First-principles data

When NiAgCu₅ [R3m] is calculated with PBEsol, the formation energy per atom is 0.09 eV/atom.
When Au3In2 [P-3m1] is calculated with PBEsol+D3, the near-Fermi-level density of states (DOS, window half-width ≈ 0.2 eV) is 0.268 states/eV per atom.
When BaSrSbI [R3m] is calculated with r²SCAN, the bulk elastic modulus is 23 GPa.
When MgZnGaAl₂ [I4mm] is calculated with r²SCAN+SOC, the formation energy per atom is -0.06 eV/atom.
We ran PBEsol on Cd2Zn3Se3Te2 [R3m] (at 0.5 GPa) and found that its cell volume per atom is 26.6 Å^3/atom.
We ran r²SCAN on In₂AlN₃ [Cm] and found that its electron effective mass is 0.13 m_0.
When HfPd9Ga2 [P4/mmm] (on the lattice of HfPd9Sn2) is calculated with PBEsol, the elastic stiffness coefficient c33 is 172.3 GPa, the elastic stiffness coefficient c44 is 69.94 GPa, the Poisson's ratio (Voigt–Reuss–Hill average) is 0.334, the vL (polycrystal) is 4.287 km s⁻¹, the shear sound speed (polycrystalline) is 2.139 km s⁻¹ and the θD^el is 285.8 K.
When Nb₂SiC [P6₃/mmc] (biaxial ε∥ = +2%, (0001) plane) is calculated with r²SCAN, the cell volume per atom is 14.2 Å^3/atom.
We ran r²SCAN on NiAl₇ [I4/mmm] and found that its cell volume per atom is 14.8 Å^3/atom.
When Sn₃Pb₂Si [P3m1] is calculated with PBEsol, the formation energy per atom is 0.22 eV/atom.
When CuCdAlS3 [Cm] is calculated with optB88-vdW, the computed Eg^dir is 0.930 eV.
When Lu3RuGa2Zn3 [P-62m] (on the lattice of Sc3RuGa2Zn3) is calculated with r²SCAN+SOC, the near-Fermi-level density of states (DOS, window half-width ≈ 0.2 eV) is 0.799 states/eV per atom.